Pb3Cd2S5 [I4/mmm, No. 139], (100) plane strained biaxially by +1.5% / r²SCAN / volume: 24.7 Å³/atom
MoCu2B4 [Immm, No. 71] / PET-OMat-S (machine-learned potential) / shear modulus (Hill average): 73.84 GPa / Young's modulus (Hill average): 198.3 GPa / Poisson's ratio (Hill average): 0.343 / longitudinal speed of sound in a polycrystal: 6.618 km/s / transverse speed of sound in a polycrystal: 3.236 km/s / elastic Debye temperature: 521.1 K
MoMn3Te8 [R-3m, No. 166] / rev-vdW-DF2 / net magnetic moment: 0.73 μB/atom
C14H16N2O6 [P-1, No. 2], at 4 gigapascals / MVS (remark: doubtful) / hole mass (harmonic mean over directions): 2.301 m_e
Rh3Ni3Ru2Al8 [P4/mmm, No. 123], (001) plane strained biaxially by +1% / HISS / volume: 12.6 Å³/atom
GeCl3 [R-3] / DD-RSH-CAM / calculated smallest direct gap: 7.068 eV
NiTiO3 [Pnma] / PBEsol+DMFT / largest lasting moment of a d shell in the paramagnet: 1.886 μB / largest instantaneous moment of a d shell: 1.919 μB
Pb2SnCdTe4 [R3m, No. 160], R3m-type order, 30% pairs of dissimilar atoms / MS-B86bl (remark: doubtful: it includes the strain energy of another functional's geometry) / formation energy: -0.32 eV/atom